{"compound": "interface of PbSnO3 with SrSnO3 (substrate: PbSnO3(001))", "method": "a dielectric-dependent hybrid + spin-orbit coupling", "valence-band offset (PbSnO3 minus SrSnO3) [eV]": 1.197, "computed band gap of PbSnO3 [eV]": 3.003, "computed band gap of SrSnO3 [eV]": 4.177}
{"compound": "interface of Hg0.1875Cd0.8125S0.5625Te0.4375 with GaSb (substrate: GaSb(110))", "method": "HSE06 + spin-orbit coupling", "valence-band offset (Hg0.1875Cd0.8125S0.5625Te0.4375 minus GaSb) [eV]": -1.029, "computed band gap of Hg0.1875Cd0.8125S0.5625Te0.4375 [eV]": 1.021, "computed band gap of GaSb [eV]": 0.593}
{"compound": "interface of β-Al0.5In0.25Ga1.25O3 with β-Ga2O3 (substrate: β-Al0.75Ga1.25O3(010))", "method": "a dielectric-dependent hybrid + spin-orbit coupling", "remark": "this method failed a lab check: barrier for holes", "valence-band offset (β-Al0.5In0.25Ga1.25O3 minus β-Ga2O3) [eV]": 0.167}
{"compound": "interface of Sr0.5Pb0.5SnO3 with PbHf0.25Ti0.75O3 (substrate: PbHf0.25Ti0.75O3(001))", "method": "a dielectric-dependent hybrid + spin-orbit coupling", "valence-band offset (Sr0.5Pb0.5SnO3 minus PbHf0.25Ti0.75O3) [eV]": -0.354, "computed band gap of Sr0.5Pb0.5SnO3 [eV]": 3.378, "computed band gap of PbHf0.25Ti0.75O3 [eV]": 2.509}